Calculated properties

formula & symmetry & functional & mean electron mass [m_e] \\
\hline
C1 N2 Pb1 & Pnma & r2SCAN+rVV10 & 0.51 \\
Pb3O(OH)2I2 & C2/m & DFT-r2SCAN & 0.45 \\
C$_{18}$H$_{16}$Ge & C2/c & r2SCAN+rVV10 & 14.00 \\
ordered KHg$_{0.5}$Cd$_{0.5}$Br$_{3}$ & R3 & r2SCAN+rVV10 & 0.38 \\
Ba2 Mg1 O6 Se1 & Fm$\bar{3}$m & DFT-r2SCAN & 0.35 \\
Ba2 Cr1 Se6 Ta1 & C2/m & r2SCAN+rVV10 & 1.40 \\
Cs2OsCl6 & Fm-3m & r2SCAN+rVV10 & 7.50 \\
C$_{10}$H$_{7}$Br$_{5}$O & P$\bar{1}$ & r2SCAN+rVV10 & 5.30 \\
Cr2 In1 K1 O8 & R$\bar{3}$ & DFT-r2SCAN & 3.00 \\
MoSi2-type OsAl$_{2}$ & - & DFT-r2SCAN & 0.68 \\
F4 Na2 Pb1 & Fd$\bar{3}$m & DFT-r2SCAN & 1.60 \\
Ag1 Al2 Li1 Se4 & I$\bar{4}$ & DFT-r2SCAN & 0.22 \\
C4 N8 Nd1 Rb1 Si1 & I$\bar{4}$ & DFT-r2SCAN & 1.70 \\
Be1 Cl6 Na2 Sn1 & R3 & r2SCAN+rVV10 & 1.80 \\
Mn1 N3 Sr1 Zr1 & P2$_{1}$/m & DFT-r2SCAN & 1.20 \\
C$_{18}$H$_{20}$MnN$_{4}$O$_{8}$ & P$\bar{1}$ & r2SCAN+rVV10 & 4.10 \\
As1 Bi1 Se3 & P2$_{1}$/m & r2SCAN+rVV10 & 0.35 \\
N2 Sr1 Zn2 & P$\bar{3}$m1 & DFT-r2SCAN & 0.14 \\
Ag1 O6 Si1 Te1 & C2/c & DFT-r2SCAN & 4.50 \\
Al1 Re1 Si1 & P4/nmm & DFT-r2SCAN & 0.53 \\
Ba1 F6 Ge1 & R$\bar{3}$m & DFT-r2SCAN & 0.60 \\
RuC4O4F6 & P-1 & r2SCAN+rVV10 & 11.00 \\
S2 Zr1 & I4/m & r2SCAN+rVV10 & 0.94 \\
Mg3N2 & P63/mmc & DFT-r2SCAN & 0.21 \\
Ga$_{3}$Cm(BO$_{3}$)$_{4}$ & R32 & DFT-r2SCAN & 14.00 \\
C14H4S12 & P-1 & r2SCAN+rVV10 & 3.10 \\
Na4Pu3SbS8 & R-3m & DFT-r2SCAN & 10.00 \\
Hf3 Na2 O8 Pb1 & R3m & DFT-r2SCAN & 1.80 \\
Ag4BeF6 & Cc & DFT-r2SCAN & 0.63 \\
Au1 K1 Pa1 Te3 & Cmcm & r2SCAN+rVV10 & 6.10 \\
C$_{7}$H$_{8}$N$_{6}$O$_{2}$S & P$\bar{1}$ & r2SCAN+rVV10 & 8.90 \\
C18H14N2O2S2 & P21/c & r2SCAN+rVV10 & 8.80 \\